Calculated properties

Formula & System & Theory & Remark & Energy to desorb the etch product [eV] \\
\hline
(10-14) MgCl$_{2}$ surface & reaction Mg(DME)* + 2 Cl* → Mg vacancy + MgCl2(DME)(g) (DME = 1,2-dimethoxyethane) at a top Mg atom (originally bonded to 5 Cl), surface unit cell of 1.56 nm² & RPBE//r2SCAN+rVV10 & not checked against measurements & 0.97 \\
bare bixbyite In2O3(111) & reaction InCl3(PEt3)2* + 3 H* (on O) → In vacancy holding 3 H + InCl3(PEt3)2(g) at a top In atom (originally bonded to 5 O), 1.78 nm² cell & HSE06-D3(BJ)//r2SCAN+rVV10 & not checked against measurements; a state may be metastable & 2.98 \\
fluorinated α-phase Al$_{2}$O$_{3}$(0001) with 15.3 F per square nanometre & reaction Al(OH)* + 2 F* → Al vacancy + AlF2(OH)(g) at a top Al atom (originally bonded to 3 O and 3 F), surface unit cell of 1.37 nm² & HSE06-D3(BJ)//r2SCAN+rVV10 & not checked against measurements & 4.81 \\
fluorinated wurtzite ZnO(10-10), with 11.9 F per nm² & reaction Zn(dmae)* + F* → Zn vacancy + ZnF(dmae)(g) (dmae = 2-dimethylaminoethoxide) at a top Zn atom (originally bonded to 4 F and 1 O), 1.34 nm² cell & r2SCAN+rVV10 & not checked against measurements; the surface is metastable, as it has a lower form & 3.39 \\
amorphous HfO$_{2}$ film surface carrying 6.7 fluorine atoms per nm² & reaction Hf(HCOO)4* → Hf vacancy + Hf(HCOO)4(g) at a top Hf atom (originally bonded to 5 F and 1 O), surface unit cell of 1.19 nm² & r2SCAN+rVV10 & not checked against measurements; a state may be metastable; one patch of a glass that a learned potential made; the surface is metastable, as it has a lower form & 5.42 \\
(10-14) NiCl$_{2}$ surface & reaction Ni(PEt3)2* + 2 Cl* → Ni vacancy + NiCl2(PEt3)2(g) at a top Ni atom (originally bonded to 5 Cl), surface unit cell of 1.44 nm² & rev-vdW-DF2//r2SCAN+rVV10 & not checked against measurements; another spin state is close in energy; its electronic state is in doubt & 1.83 \\
amorphous AlF$_{3}$ model & reaction Al(NMe2)2* + F* → Al vacancy + AlF(NMe2)2(g) at a top Al atom (originally bonded to 5 F), surface unit cell of 1.39 nm² & r2SCAN+rVV10 & not checked against measurements; one site of one small amorphous model & 4.73 \\
bare rutile SnO2(110) & reaction Sn(HCOO)4* + 4 H* (on O) → Sn vacancy holding 4 H + Sn(HCOO)4(g) at a top Sn atom (originally bonded to 5 O), 1.29 nm² cell & r2SCAN+rVV10 & not checked against measurements; a state may be metastable; sensitive to the slab's thickness; the last uptake includes an O atom's return to its site & 3.38 \\
(001) CuCl$_{2}$ surface & reaction CuBr* + Cl* → Cu vacancy + CuClBr(g) at a top Cu atom (originally bonded to 4 Cl), surface unit cell of 1.67 nm² & RPBE//r2SCAN+rVV10 & not checked against measurements; a lower magnetic state may exist; its electronic state is in doubt & 1.11 \\
β-ZrF$_{4}$(100) slab with one ZrF$_{4}$ unit added & reaction Zr(CH3)3* + F* → ZrF(CH3)3(g) at the added Zr atom (originally bonded to 6 F), surface unit cell of 1.54 nm² & rev-vdW-DF2//r2SCAN+rVV10 & not checked against measurements & 1.29 \\
amorphous HfF$_{4}$ model & reaction Hf(acac)4* → Hf vacancy + Hf(acac)4(g) at a top Hf atom (originally bonded to 6 F), surface unit cell of 1.39 nm² & r2SCAN+rVV10 & not checked against measurements; a state may be metastable; crowded by its periodic images; includes a rearrangement of the surface; one site of one small amorphous model & 2.98 \\
β-ZrF$_{4}$(100) slab with one ZrF$_{4}$ unit added & reaction Zr(Me2amd)* + 3 F* → ZrF3(Me2amd)(g) (Me2amd = N,N'-dimethylacetamidinate) at the added Zr atom (originally bonded to 6 F), surface unit cell of 1.54 nm² & r2SCAN+rVV10 & not checked against measurements & 2.81 \\
(10-10) LaCl$_{3}$ surface & reaction La(py)* + 3 Cl* → La vacancy + LaCl3(py)(g) (py = pyridine) at a top La atom (originally bonded to 8 Cl), surface unit cell of 1.96 nm² & ωB97M-V//r2SCAN+rVV10 & not checked against measurements & 5.38 \\
adatom on Ir(111) & reaction Ir(HCOO)2* → Ir(HCOO)2(g) at the added Ir atom (originally bonded to 3 Ir), surface unit cell of 1.59 nm² & RPBE//r2SCAN+rVV10 & not checked against measurements & 2.88 \\
amorphous GaF3 & reaction GaCl* + 2 F* → Ga vacancy + GaF2Cl(g) at a top Ga atom (originally bonded to 5 F), 1.39 nm² cell & rev-vdW-DF2//r2SCAN+rVV10 & not checked against measurements; one site of one small amorphous model & 2.43 \\
fluorinated monoclinic HfO2(-111), with 18.3 F per nm² & reaction HfCl4* → Hf vacancy + HfCl4(g) at a top Hf atom (originally bonded to already come out onto the surface, 6.3 Å from its site, and has 6 F), in a rebuilt form of the surface, 1.31 nm² cell & ωB97M-V//r2SCAN+rVV10 & not checked against measurements; a state may be metastable; includes a rearrangement of the surface; the surface has many rebuilt forms, and lower ones may exist; the surface is metastable, as it has a lower form & 2.51 \\
ZnF2(110) with one added ZnF2 unit & reaction Zn(acac)* + F* → ZnF(acac)(g) at the added Zn atom (originally bonded to 5 F), 1.65 nm² cell & rev-vdW-DF2//r2SCAN+rVV10 & not checked against measurements & 2.25 \\
bare bixbyite Sc2O3(111) & reaction Sc(acac)3* + 3 H* (on O) → Sc vacancy holding 3 H + Sc(acac)3(g) at a top Sc atom (originally bonded to 5 O), 1.67 nm² cell & HSE06-D3(BJ)//r2SCAN+rVV10 & not checked against measurements; a state may be metastable; the last uptake includes an O atom's return to its site & 3.77 \\
sixfold-coordinated site on ScF$_{3}$(100) & reaction Sc(CH3)2* + F* → Sc vacancy + ScF(CH3)2(g) at a top Sc atom (originally bonded to 6 F), surface unit cell of 1.62 nm² & HSE06-D3(BJ)//r2SCAN+rVV10 & not checked against measurements; includes a rearrangement of the surface; the vacancy's form may be peculiar to r2SCAN+rVV10 & 4.68 \\
amorphous AlOF model & reaction Al(HCOO)2* + F* → Al vacancy + AlF(HCOO)2(g) at a top Al atom (originally bonded to 4 F and 2 O), on a reconstructed surface, cell area 1.39 nm² & rev-vdW-DF2//r2SCAN+rVV10 & not checked against measurements; a state may be metastable; one site of one small amorphous model & 5.18 \\
fluorinated β-Ga$_{2}$O$_{3}$(010) with 11.6 F/nm² & reaction Ga(CH3COO)2* + F* → Ga vacancy + GaF(CH3COO)2(g) at a top Ga atom (originally bonded to 3 F and 2 O), surface unit cell of 1.37 nm² & rev-vdW-DF2//r2SCAN+rVV10 & not checked against measurements; a state may be metastable; the surface is metastable, as it has a lower form & 4.93 \\
(110) MgF$_{2}$ surface & reaction Mg(CH3)* + F* → Mg vacancy + MgF(CH3)(g) at a top Mg atom (originally bonded to 5 F), surface unit cell of 1.58 nm² & ωB97M-V//r2SCAN+rVV10 & not checked against measurements; a state may be metastable & 4.42 \\
(111) CaF$_{2}$ surface & reaction Ca(hfac)2* → Ca vacancy + Ca(hfac)2(g) at a top Ca atom (originally bonded to 7 F), surface unit cell of 1.52 nm² & RPBE//r2SCAN+rVV10 & not checked against measurements & 1.20 \\
(010) YF$_{3}$ surface & reaction YH3* → Y vacancy + YH3(g) at a top Y atom (originally bonded to 8 F), surface unit cell of 1.66 nm² & r2SCAN+rVV10 & not checked against measurements & 6.61 \\
MnCl2(10-14) & reaction Mn(CO)* + 2 Cl* → Mn vacancy + MnCl2(CO)(g) at a top Mn atom (originally bonded to 5 Cl), 1.58 nm² cell & ωB97M-V//r2SCAN+rVV10 & not checked against measurements & 3.12 \\